Calculated properties

| crystal | case | theory | remark | adsorption energy penalty vs. the clean surface (positive = weaker binding) [eV] |
|---|---|---|---|---|
| CH2CH2I(ads) on Cl-precovered Mo(110) with an Cl areal density of 8.9 × 10^14 cm⁻² | 1.12 nm² cell | r²SCAN+rVV10//rev-vdW-DF2 | the same calculation in rev-vdW-DF2 missed its lab check on clean surfaces; the layer rearranges into a higher form than its reference, and a lower one may exist; an adsorbed state may be short-lived | 1.46 |
| N2O adsorbed on Ru(0001) precovered with 2.9 tmm per nm² | 1.02 nm² cell, tmm: trimethylenemethane | r²SCAN+rVV10//rev-vdW-DF2 | the same calculation in rev-vdW-DF2 missed its lab check on clean surfaces; an adsorbed state may be short-lived | 0.16 |
| SiH3SiH2SiH2 on Co/Si-terminated CoSi(100) with 3.2 Me-amd nm⁻² preadsorbed | 1.56 nm² cell, Me-amd: N,N'-dimethylacetamidinate | RPBE//rev-vdW-DF2 | the same calculation in rev-vdW-DF2 missed its lab check on clean surfaces; an adsorbate has partly split; an adsorbed state may be short-lived; the layer has a lower arrangement that the search missed; the clean surface was searched harder than the layer; the clean surface's cell may differ in width | 3.18 |
| CH3O adsorbed on Ir(211) precovered with 1.6 (MeCp) per nm² | 1.82 nm² cell | optB88-vdW//rev-vdW-DF2 | the same calculation in rev-vdW-DF2 missed its lab check on clean surfaces; the clean surface's cell may differ in width | 0.11 |